DFT results

Compound  Space group  Theory  Result
CdHg5Te6  C2, no. 5  DFT (PBE)  electron effective mass 0.36 m_e
Mn5Co4Pt  P4/mmm, no. 123  DFT (PBEsol)  calculated band gap 0.00 eV
CuNi6Al  P4/mmm  EAM (force field)  volume 11.5 Å³/atom
Ge5Si7  P3m1, no. 156  DFT (PBEsol)  lattice constant a 3.898 Å; lattice constant c 19.33 Å; density 3.654 g/cm³; mean distance to the nearest neighbour 2.388 Å; shortest distance from Si to its first shell of neighbours 2.367 Å; longest distance from Si to its first shell of neighbours 2.417 Å